First-principles data

Within r2SCAN+rVV10//rev-vdW-DF2, the reaction CCHCHCHCCH2CH2CO* → CCHCHCHCCHCH2CO* + H* on Rh(111) (remark: the same calculation in rev-vdW-DF2 missed its lab check; the slab's lower magnetic state isn't used) is found to have an activation energy from the adsorbed reactant of 0.64 eV.
the reaction SiBr2* → SiBr* + Br* on Mo(111) was studied in r2SCAN+rVV10//rev-vdW-DF2 (remark: the same calculation in rev-vdW-DF2 missed its lab check; a reactant or product has no intact minimum; further bonds break past the saddle), where its activation energy from the adsorbed reactant equals 0.05 eV and its ETS relative to the gas-phase reactant equals -4.11 eV.
Within RPBE//rev-vdW-DF2, the reaction Ru(Cp)* → Ru(cyclo[CCHCHCHCH])* + H* on Ru(10-15) (remark: the barrier may be far too high, as the path may not begin at the reactant's lowest pose) is found to have an activation energy from the adsorbed reactant of 0.95 eV.
the reaction OH* → H* + O* on Si-terminated tetragonal MoSi2(112) precovered with 14.5 O per nm² (1.24 nm² cell) was studied in optB88-vdW//rev-vdW-DF2 (remark: the same calculation in rev-vdW-DF2 missed its lab check on clean surfaces' barriers; the surface itself rearranges; the layer rearranges into a lower form than its reference; the layer has a lower arrangement that the search missed; counts from the reactant's rearranged layer; the top may be too high, as its layer is in a higher form than the reactant's; may include a further rebuilding of the surface), where its activation energy from the adsorbed reactant equals 1.28 eV.